DFT results

## amorphous In-Ga-Zn oxide (In:Ga:Zn = 1:4:1), O atom (bonded to 3 Ga; 3.91 Å from the defect) at interstitial H (charge +1; as a hydroxyl; nearest metals Zn at 2.4 Å, Ga at 2.5 Å, Ga at 2.5 Å, In at 2.7 Å and In at 2.8 Å)
r²SCAN results
remark: not checked against measurements; a learned potential made the glass; without the cell's charged background, about 0.2 eV higher per unit of positive charge; with the core hole its sign may differ
O 1s binding energy shift without final-state effects, relative to the O average in the defect-free film: -0.30 eV
defect-induced initial-state shift in the O 1s binding energy of the same atom: 0.10 eV

## amorphous Ga-Zn-O with Ga:Zn = 5:1, O atom (bonded to 3 Ga; 3.19 Å from the defect) at an O vacancy (charge 0; the missing O was bonded to 2 Ga and 1 Zn; nearest metals Ga at 1.6 Å, Ga at 1.7 Å, Zn at 2.6 Å, Ga at 3.0 Å and Ga at 3.3 Å)
r²SCAN results
remark: not checked against measurements; a learned potential made the glass; with the core hole its sign may differ
O 1s binding energy shift without final-state effects, relative to the O average in the defect-free film: -0.84 eV
defect-induced initial-state shift in the O 1s binding energy of the same atom: -0.21 eV

## amorphous In-Ga-Zn-O (In:Ga:Zn = 2:1:3), O atom (bonded to 2 In, 1 Ga and 1 Zn; 2.88 Å from the defect) at interstitial H (charge -1; as H on metal; nearest metals Ga at 1.6 Å, In at 2.1 Å, In at 2.9 Å, Zn at 3.4 Å and Ga at 3.7 Å)
r²SCAN results
remark: not checked against measurements; a learned potential made the glass; usually not the lowest form at this charge; includes a lasting rearrangement of the glass; without the cell's charged background, about 0.2 eV higher per unit of positive charge; with the core hole its sign may differ
O 1s binding energy shift without final-state effects, relative to the O average in the defect-free film: 0.50 eV
defect-induced initial-state shift in the O 1s binding energy of the same atom: 0.10 eV

## amorphous In-Ga-O with In:Ga = 1:5, O atom (bonded to 1 In and 2 Ga; 3.20 Å from the defect) at interstitial H (charge +1; as a hydroxyl; nearest metals Ga at 2.4 Å, Ga at 2.5 Å, Ga at 2.6 Å, In at 2.8 Å and Ga at 2.8 Å)
r²SCAN results
remark: not checked against measurements; a learned potential made the glass; without the cell's charged background, about 0.2 eV higher per unit of positive charge; with the core hole its sign may differ
O 1s binding energy shift without final-state effects, relative to the O average in the defect-free film: 0.21 eV
defect-induced initial-state shift in the O 1s binding energy of the same atom: 0.26 eV

## amorphous In-Ga-Zn-O (In:Ga:Zn = 2:1:2), O atom (bonded to 1 In and 2 Zn; 2.82 Å from the defect) at an O vacancy with one H 2.3 Å away (charge -1; as H on metal; the missing O was bonded to 2 In and 1 Zn; the metals nearest to the vacant site are In at 1.6 Å, In at 1.8 Å, Zn at 2.3 Å, Zn at 2.8 Å and Zn at 3.3 Å)
r²SCAN results
remark: not checked against measurements; a learned potential made the glass; metals trap two of the electrons, and in HSE06 such forms are almost never as stable as charge +1; without the cell's charged background, about 0.2 eV higher per unit of positive charge; with the core hole its sign may differ
O 1s binding energy shift without final-state effects, relative to the O average in the defect-free film: 0.30 eV
defect-induced initial-state shift in the O 1s binding energy of the same atom: 0.06 eV

## amorphous In-Ga-O with In:Ga = 2:1, O atom (neighbours Ga at 1.85 Å (which has 5 O), Ga at 1.96 Å (5 O), In at 2.08 Å (5 O)), defect-free, quenched sample 5
r²SCAN results
remark: not checked against measurements; a learned potential made the glass
O 1s binding energy shift without final-state effects, relative to the O average in the defect-free film: 0.00 eV

## amorphous In-Zn-O with In:Zn = 1:3, O atom (bonded to 2 In and 1 Zn; 2.57 Å from the defect) at interstitial H (charge -1; as H on metal; nearest metals Zn at 1.7 Å, In at 1.9 Å, Zn at 2.2 Å, In at 2.5 Å and Zn at 2.9 Å)
r²SCAN results
remark: not checked against measurements; a learned potential made the glass; usually not the lowest form at this charge; without the cell's charged background, about 0.2 eV higher per unit of positive charge; with the core hole its sign may differ
O 1s binding energy shift without final-state effects, relative to the O average in the defect-free film: -0.13 eV
defect-induced initial-state shift in the O 1s binding energy of the same atom: -0.16 eV

## amorphous In-Ga-Zn-O (In:Ga:Zn = 1:1:4), O atom (bonded to 2 Ga and 2 Zn; 3.65 Å from the defect) at an O vacancy with one H 3.0 Å away (charge -1; as H on metal; the missing O was bonded to 1 In and 2 Zn; the metals nearest to the vacant site are In at 1.5 Å, Zn at 1.7 Å, Zn at 2.6 Å, Ga at 3.1 Å and Zn at 3.1 Å)
r²SCAN results
remark: not checked against measurements; a learned potential made the glass; metals trap two of the electrons, and in HSE06 such forms are almost never as stable as charge +1; without the cell's charged background, about 0.2 eV higher per unit of positive charge; with the core hole its sign may differ
O 1s binding energy shift without final-state effects, relative to the O average in the defect-free film: 0.59 eV
defect-induced initial-state shift in the O 1s binding energy of the same atom: -0.11 eV

## amorphous In-Ga-Zn-O (In:Ga:Zn = 3:1:2), O atom (neighbours Ga at 1.86 Å (which has 4 O), In at 2.08 Å (6 O), In at 2.20 Å (6 O); 2.85 Å from the defect) at an O vacancy holding one H (charge -1; as H on metal; the missing O was bonded to 1 In, 1 Ga and 2 Zn; nearest metals Ga at 2.0 Å, Zn at 2.1 Å, Zn at 2.1 Å, In at 2.5 Å and Ga at 3.3 Å)
r²SCAN results
remark: not checked against measurements; a learned potential made the glass; it may ionize in a larger cell; metals trap two of the electrons, and in HSE06 such forms are almost never as stable as charge +1; without the cell's charged background, about 0.2 eV higher per unit of positive charge; with the core hole its sign may differ
O 1s binding energy shift without final-state effects, relative to the O average in the defect-free film: -0.35 eV
defect-induced initial-state shift in the O 1s binding energy of the same atom: -0.55 eV

## amorphous In-Ga-Zn-O (In:Ga:Zn = 10:1:1), O atom (bonded to 4 In; 3.55 Å from the defect) at an O vacancy holding two H (charge 0; as two H on metals; the missing O was bonded to 2 In and 1 Ga; nearest metals In at 1.8 Å, In at 2.1 Å, Ga at 2.9 Å, In at 3.2 Å and In at 3.5 Å)
r²SCAN results
remark: not checked against measurements; a learned potential made the glass; with the core hole its sign may differ
O 1s binding energy shift without final-state effects, relative to the O average in the defect-free film: 0.17 eV
defect-induced initial-state shift in the O 1s binding energy of the same atom: 0.18 eV

## amorphous In-Ga-Zn-O (In:Ga:Zn = 5:1:3), O atom (bonded to 2 In, 1 Ga and 1 Zn; 2.28 Å from the defect) at interstitial H (charge -1; as a hydroxyl; nearest metals Zn at 2.5 Å, Zn at 2.8 Å, In at 2.8 Å, In at 2.8 Å and Zn at 2.8 Å)
r²SCAN results
remark: not checked against measurements; a learned potential made the glass; it may ionize in a larger cell; metals trap two of the electrons, and in HSE06 such forms are almost never as stable as charge +1; includes a lasting rearrangement of the glass; without the cell's charged background, about 0.2 eV higher per unit of positive charge; with the core hole its sign may differ
O 1s binding energy shift without final-state effects, relative to the O average in the defect-free film: -0.03 eV
defect-induced initial-state shift in the O 1s binding energy of the same atom: -0.11 eV

## glassy In₂O₃, O atom (bonded to 4 In; 3.52 Å from the defect) at an O vacancy (charge 0; the missing O was bonded to 4 In; nearest metals In at 1.8 Å, In at 1.9 Å, In at 2.2 Å, In at 2.9 Å and In at 3.5 Å)
r²SCAN results
remark: not checked against measurements; a learned potential made the glass; it may ionize in a larger cell; with the core hole its sign may differ
O 1s binding energy shift without final-state effects, relative to the O average in the defect-free film: 0.11 eV
defect-induced initial-state shift in the O 1s binding energy of the same atom: -0.01 eV